DFT results

formula & system & method & remark & O IAO charge (ground state) [e] \\
\hline
amorphous HfO2 on an amorphous SiO2 substrate & O atom (bonded to 1 H at 0.97 Å and 2 Hf at 2.13 to 2.23 Å; bonded to the added H; 2.2 Å into the amorphous HfO2 from the interface) at interstitial H (charge +1; 1.3 Å into the amorphous HfO2 from the interface) in a stack & DFT-HSE06 & one small model of the interface; includes a wider rearrangement of the stack & -0.78 \\